1. Ga1 In1 O4 Zn1 (P2/m, no. 10), Sn(Ga)-O(i) complex, Ga and Zn ordered in rows, charge -1, Cs symmetry, further mode above the host's phonon bands: the only one, largest on an O with 1 Ga, 1 Sn and 1 Zn as neighbours: r²SCAN (remark: further local modes may be missing) harm. freq. 822 1/cm
2. C (Fd-3m, no. 227), cleavage along the (100) plane, cut between atomic planes 0.89 Å apart: r²SCAN cleavage stress σ at an opening of 1.05 Å (unrelaxed) 88.1 GPa, cleavage stress σ at an opening of 1.4 Å (unrelaxed) 30.8 GPa, cleavage stress σ at an opening of 1.9 Å (unrelaxed) 6.92 GPa, cleavage stress σ at an opening of 2.6 Å (unrelaxed) 2.93 GPa, cleavage stress σ at an opening of 3.6 Å (unrelaxed) 0.68 GPa
3. Σ73 (830)[001] symmetric tilt grain boundary in fcc Cu: r²SCAN largest interstitial void radius, measured to the nearest nucleus 2.07 angstrom
4. solid Ti(C13H15)(C7H7) (C13H15 has SMILES CC(C)(C)[c-]1ccc2ccccc21, C7H7 has SMILES C1=CC=C[CH-]C=C1), molecular crystal, space group P21/c, 4 formula units per primitive cell, hypothetical packing copied from the Zr analogue: rev-vdW-DF2 mass density 1.354 g/cm3, unique-axis length 11.077 angstrom
5. O2/RuAl(110) adsorption system with a bare substrate, coverage 1.00 per nm², intact: r2SCAN+rVV10 (remark: at best metastable, as a reacted form is lower in r2SCAN+rVV10) closest bonding distance of adsorbate O to surface Ru 1.93 angstrom, largest O-O bond length change upon adsorption 0.178 angstrom
6. amorphous In-Ga-Zn-O (In:Ga:Zn = 10:1:1), O atom (bonded to 4 In; 2.65 Å from the defect) at an O vacancy holding one H (charge -1; as H on metal; the missing O was bonded to 3 In; nearest metals In at 2.1 Å, In at 2.2 Å, In at 2.3 Å, In at 2.6 Å and In at 3.6 Å): HSE06 on r2SCAN geometries (remark: such values missed their lab check; a learned potential made the glass; it may ionize in a larger cell; metals trap two of the electrons, and in HSE06 such forms are almost never as stable as charge +1) C_Q(¹⁷O) 2.09 MHz
7. amorphous In-Ga-Zn-O (In:Ga:Zn = 2:2:1), Ga atom (bonded to 4 O; 3.72 Å from the defect) at interstitial H (charge -1; as H on metal; nearest metals In at 1.8 Å, In at 2.1 Å, Ga at 3.3 Å, Zn at 3.4 Å and In at 3.6 Å): r²SCAN (remark: not checked against measurements; a learned potential made the glass; usually not the lowest form at this charge; without the cell's charged background, about 0.2 eV higher per unit of positive charge; with the core hole its sign may differ) initial-state Ga 1s core-level binding energy shift relative to the Ga average in the defect-free film -0.09 eV, initial-state Ga 1s core-level binding energy shift relative to the same atom in the defect-free structure -0.06 eV
8. TiN(100) (clean surface), C atom (bonded to 3 H and C; one of 2 alike) of intact adsorbed tricarbonyl(2,3-dimethylbutadiene)ruthenium, coverage 0.86 per nm²: r2SCAN ΔSCF on r2SCAN+rVV10 geometries (remark: not checked against measurements) initial-state part of the C 1s shift (relative to C bonded to 3 H and C in gaseous Ru(dmbd)(CO)3, after adding the adsorbate-free surface's work function) -0.76 eV
9. cubic zinc-blende Al0.83Sc0.17N with 8.33% of the cations substituted by Ga, stress-free, one quasi-random Al36Sc8Ga4N48 cell: r2SCAN+rVV10 mean atomic charge of Al from Bader analysis 2.49 e, mean atomic charge of Sc from Bader analysis 1.87 e, mean atomic charge of Ga from Bader analysis 1.61 e, mean atomic charge of N from Bader analysis -2.31 e
10. gaseous PdCl, name: palladium monochloride: binary-encounter-Bethe (BEB) theory on Hartree-Fock orbitals with an ωB97M-V threshold (remark: not checked against measurements; Hartree-Fock's electronic state may differ from DFT's) σ_max (total electron-impact ionization) 9.13 Å², electron energy at the ionization cross section maximum 72 eV
11. amorphous Si3N4 with 4.3 NH2 and 4.3 NH per nm², S atom (in CH3O3S; bonded to 3 O and C) of reacted MeSO3H (split into CH3O3S (on Si) and H (on N)), coverage 0.86 per nm²: PBEsol ΔSCF on r2SCAN+rVV10 geometries (remark: not checked against measurements; one small patch, and a learned potential made the glass; the surface is metastable, as it has a lower form; other products may be lower) S 2p3/2 core-level shift relative to S bonded to 3 O and C in gas-phase MeSO3H -1.72 eV
12. α-cristobalite SiO2(101) surface with 4.9 single silanol groups/nm², reaction O-SiH(NMe2)2* + NH2 → O-SiH(NMe2)(NMeCH2)* + NH3 (hydrogen abstraction by a radical; following O-H* + SiH(NMe2)3 → O-SiH(NMe2)2* + HNMe2; the grafted Si is bonded to one O of the surface), 1.63 nm² cell: transition-state theory on HSE06-D3(BJ)//r2SCAN+rVV10 with a ωB97M-V cluster correction (remark: not checked against measurements; depends by tenths of an eV on whether the radical is hydrogen-bonded; depends on whether the radical takes a hydrogen bond) log10 of the rate constant (s⁻¹) for reaction from the adsorbed state at 300 °C 9.4